r2SCAN meta-GGA run on diamond cubic Si (Fd-3m), Al on Si's site, in its lowest form at each charge finished: relaxation volume in charge state -1 with the Fermi level at the valence band maximum = 5.4 Å^3, defect relaxation volume in charge state -1 at EF = E_CBM = 8.2 Å^3, formation energy shift per percent of tensile biaxial (001) strain, q = -1, at EF = EV = -41 meV/%, strain sensitivity of the charged-state formation energy at the VBM, q = -1, uniaxial tensile stress along [110], signed per unit tensile strain = -19 meV/%
HSE06 hybrid DFT run on carbon (Fd3̄m), point defect Y_C, ground-state configuration in each charge state finished: relaxation volume of the defect with charge 0 = 16.8 Å^3, biaxial strain coefficient of the defect formation energy ((001) plane, tensile positive), lowest value over all orientations, charge state 0 = -885 meV/%, largest (most positive or least negative) strain derivative of the formation energy among defect orientations, (001) biaxial tension, q = 0 = -858 meV/%, strain derivative of the defect formation energy for uniaxial stress along [110] (tensile strain positive), charge state 0, minimum over defect orientations = -596 meV/%, dE_f/dε for uniaxial stress ∥ [110] (ε > 0 in tension, q = 0, max. over orientations) = -280 meV/%
r2SCAN meta-GGA run on WC-type tantalum nitride, point defect Va_N (remark: not checked against measurements) finished: V_rel = -0.2 Å^3, slope of the defect formation energy versus biaxial strain in the (001) plane (tensile positive) = 48 meV/%, ∂E_form/∂ε for [100] uniaxial loading with free lateral relaxation, tensile strain positive = 17 meV/%
DD-r2SCAN run on 4H-silicon carbide, (B_C + Hᵢ) complex, ground-state configuration in each charge state (remark: not checked against measurements) finished: relaxation volume of the defect with charge 0 = 6.3 Å^3, dE_f/dε for biaxial strain in the (001) plane, tension positive, q = 0 = -160 meV/%, strain derivative of the defect formation energy for uniaxial stress along [100] (tensile strain positive), charge state 0, minimum over defect orientations = -83 meV/%, dE_f/dε for uniaxial stress ∥ [100] (ε > 0 in tension, q = 0, max. over orientations) = -54 meV/%
DD-r2SCAN run on monoclinic hafnium oxide, point defect Ti_Hf, ground-state configuration in each charge state (remark: not checked against measurements) finished: relaxation volume of the defect with charge 0 = -5.1 Å^3, dE_f/dε for biaxial strain in the (001) plane, tension positive, q = 0 = 116 meV/%, ∂E_form/∂ε for [100] uniaxial loading with free lateral relaxation, tensile strain positive, charge 0 = 32 meV/%
RPBE run on cobalt (Fm3̄m), one fluorine atom captured by a single vacancy, FM state, F 9-fold coordinated to Co (remark: rough, from a coarse k-mesh) finished: V_rel = 2.6 Å^3
HSE06 hybrid DFT run on ordered Hf₀.₅Zr₀.₅O₂ (Pc), point defect Fe_Hf, chemically ordered alloy, most stable configuration at every charge state (remark: not checked against measurements) finished: relaxation volume in charge state -2 with the Fermi level at the valence band maximum = 3.6 Å^3, defect relaxation volume in charge state -2 at EF = E_CBM = 0.1 Å^3
r2SCAN meta-GGA run on wurtzite AlN (P63mc), C on N's site, in its lowest form at each charge (remark: not checked against measurements) finished: relaxation volume in charge state -1 with the Fermi level at the valence band maximum = 4.3 Å^3, defect relaxation volume in charge state -1 at EF = E_CBM = -2.4 Å^3, formation energy shift per percent of tensile biaxial (001) strain, q = -1, at EF = EV = -198 meV/%, strain sensitivity of the charged-state formation energy at the VBM, q = -1, uniaxial tensile stress along [100], signed per unit tensile strain = -71 meV/%
DD-r2SCAN run on rocksalt magnesium oxide, point defect Cd_Mg, ground-state configuration in each charge state (remark: not checked against measurements) finished: relaxation volume in charge state +1 with the Fermi level at the valence band maximum = 8.1 Å^3, defect relaxation volume in charge state +1 at EF = E_CBM = 18.5 Å^3
r2SCAN meta-GGA run on low quartz (silica), point defect Fe_Si, ground-state configuration in each charge state (remark: not checked against measurements) finished: relaxation volume in charge state -1 with the Fermi level at the valence band maximum = 13.4 Å^3, defect relaxation volume in charge state -1 at EF = E_CBM = -1.5 Å^3
HSE06 hybrid DFT run on rutile germanium dioxide, (As_Ge + Va_Ge) complex, ground-state configuration in each charge state (remark: not checked against measurements) finished: relaxation volume in charge state -2 with the Fermi level at the valence band maximum = 5.0 Å^3, defect relaxation volume in charge state -2 at EF = E_CBM = -11.9 Å^3
r2SCAN meta-GGA run on monoclinic gallium oxide, (N_O + Ti_Ga) complex, ground-state configuration in each charge state (remark: the pair may not be bound; not checked against measurements) finished: relaxation volume in charge state +2 with the Fermi level at the valence band maximum = 5.1 Å^3, defect relaxation volume in charge state +2 at EF = E_CBM = 19.6 Å^3, formation energy shift per percent of tensile biaxial (001) strain, q = +2, at EF = EV = -207 meV/%, strain sensitivity of the charged-state formation energy at the VBM, q = +2, uniaxial tensile stress along [100], signed per unit tensile strain = -97 meV/%
DD-r2SCAN run on wurtzite GaN (P63mc), B on Ga's site next to O on N's site, in its lowest form at each charge (remark: not checked against measurements) finished: relaxation volume in charge state +1 with the Fermi level at the valence band maximum = -8.3 Å^3, defect relaxation volume in charge state +1 at EF = E_CBM = -2.3 Å^3, formation energy shift per percent of tensile biaxial (001) strain, q = +1, at EF = EV = 80 meV/%, lowest slope of formation energy vs. tensile strain among defect orientations, uniaxial stress along [100], charge +1, Fermi level at the valence band maximum = -12 meV/%, max ∂E_form/∂ε for [100] uniaxial stress, tension positive, maximum taken over orientations, charge state q = +1, εF = VBM = 104 meV/%
r2SCAN meta-GGA run on monoclinic ZrO2 (P21/c), Al on Zr's site, in its lowest form at each charge (remark: not checked against measurements) finished: relaxation volume in charge state -1 with the Fermi level at the valence band maximum = -3.6 Å^3, defect relaxation volume in charge state -1 at EF = E_CBM = -3.7 Å^3, formation energy shift per percent of tensile biaxial (001) strain, q = -1, at EF = EV = 149 meV/%, strain sensitivity of the charged-state formation energy at the VBM, q = -1, uniaxial tensile stress along [100], signed per unit tensile strain = -12 meV/%
RPBE run on fcc gold, (Pt_Au + Va_Au) complex, minimum-energy geometry along the jump path (remark: a rival form or path lies close; the same calculation in PBEsol missed its lab check) finished: V_rel = -11.0 Å^3
DFT (PBEsol) run on hcp titanium, (Re_Ti + Va_Ti) complex, minimum-energy geometry along the jump path (remark: a rival form or path lies close; this method missed its lab check) finished: V_rel = -11.4 Å^3